First-principles data

r2SCAN+rVV10 predicts that GaNbSbO5 [No. 2] has a magnetic moment of 0.00 μB/atom.